HSE06, as a correction to r2SCAN+rVV10 run on CdZn4S5 [I-4], (312) surface finished: HSE06 E_vac − E_VBM at the most stable surface = 6.74 eV, electron affinity χ calculated with HSE06 = 3.61 eV
r²SCAN run on MgSi [Cmcm] finished: elastic shear modulus = 19 GPa, Young's modulus = 52 GPa
r2SCAN+rVV10 run on (0001)-oriented mercury(II) orthoborate surface [R-3c] finished: electron affinity χ from a semilocal functional = 3.83 eV, depth of the valence band maximum below the vacuum level in semilocal DFT = 6.76 eV
HSE run on CuGaTeS [Cc] finished: calculated energy band gap = 1.62 eV
r²SCAN run on Ag2CdIn2S5 [I-42d] finished: magnetic moment per atom = 0.00 Bohr magnetons per atom
r2SCAN+D4 run on aluminum monosulfide [R3m] finished: magnetic moment per atom = 0.00 Bohr magnetons per atom
r2SCAN+rVV10 run on Hg3BeSe4 [I-42m], Cd in an interstitial position (remark: with one Hg atom pushed out of its site, may include the filling of a band, with the framework broken) finished: binding energy (BE) of one additional Cd atom = -1.00 eV
r²SCAN run on Eu2OsH5 [I4mm] finished: particle elongation (Gibbs–Wulff construction) = 1.01, Wulff shape flatness = 1, ⟨γ⟩_Wulff = 0.605 J/m2, nanoparticle formation energy (size 5 nm) = -0.499 eV atom⁻¹, sphericity Ψ of the equilibrium particle shape = 0.85
r²SCAN run on Pu2C3-type yttrium sesquicarbide finished: theoretical density = 5.07 g/cm3, formation energy with respect to competing phases = 70 meV atom⁻¹, atomisation energy per atom = 6.61 eV atom⁻¹, DOS at the Fermi level = 0.24 per eV per atom; vs observed: density = 5.09 g/cm³ (Pu2C3 type, X-ray density; prepared at 70 kbar, 1300 C, X-ray diffraction)
r2SCAN+rVV10 run on (101)-oriented Cu2SeCl surface [I-42d] finished: surface energy σ = 0.39 J/m2
rev-vdW-DF2 run on tantalum ditelluride [P-6m2] finished: magnetic moment per atom = 0.00 Bohr magnetons per atom
r²SCAN run on FeAl5 [I4/mcm] finished: maximum on-site magnetic moment = 1.28 Bohr magnetons, magnetic polarization J = 0.00 T, abs(P(EF)) = 0.00 %, lowest energy among non-FM spin configurations, referenced to FM = -8 meV per magnetic atom